DFT results

According to DFT (r2SCAN), CsCl-type CsI [Pm3̄m, #221] (at 2 GPa) has a calculated direct band gap of 4.523 eV. When CsI (B2 (CsCl-type), Pm-3m) at ambient pressure is measured, the band gap is 6.3 eV.
According to DFT (LDA), LiBaAlSb2 [I-4m2] (remark: doubtful: the gap is so narrow that the bands may be crossed or inverted) has a calculated direct band gap of 0.118 eV.
According to hybrid DFT (HSE06), InLaSe₃ [Pnma, #62] (lattice fixed to that of LaLuSe₃) has a calculated direct band gap of 1.632 eV.
According to DFT-PBEsol, Mg₄Ba₂P₂SbAs [I4mm, #107] has a calculated direct band gap of 1.058 eV.
At the AM05 level, HgZn3Se2Te2 [Pm] shows a calculated direct band gap of 0.241 eV.
According to hybrid DFT (HSE06), BeRbSb [P6̄m2, #187] (lattice fixed to that of KBeSb) has a calculated direct band gap of 2.001 eV.
At the HSE12 level, AcSCl [F4̄3m, #216] (-1% (111) biaxial strain) shows a calculated direct band gap of 5.159 eV, a strain energy Es of 1.445 meV/atom and a mean in-plane stress σ∥ (positive = tensile) of -0.784 GPa.
According to r2SCAN0, ZnSrAsI [R3̄m, #166] (lattice fixed to that of CaZnAsI) has a calculated direct band gap of 2.369 eV.
According to SCAN+rVV10, LuFrSe₂ [R3̄m, #166] ((101̄0) in-plane biaxial strain of +1.6%, no out-of-plane cell relaxation) has a calculated direct band gap of 2.175 eV.
At the RS-DDH level, InScY₂N₄ [Cmmm, #65] (-3% axial strain along [010] at fixed cross-section) shows a calculated direct band gap of 1.512 eV.
According to hybrid DFT (HSE06), Ge₅S₂SeTe₂ [C2/m, #12] has a calculated direct band gap of 0.470 eV and a hole effective mass (harmonic mean over directions) of 0.046 m_e.
According to DD-r2SCANH, cotunnite (PbCl2) [Pnma] (at 8 GPa) has a calculated direct band gap of 5.332 eV. When PbCl2 (orthorhombic, Pnma) at ambient pressure is measured, the band gap is 4.86 eV (5 K, from n=1 and n=2 excitons, assumed hydrogenic, exciton series).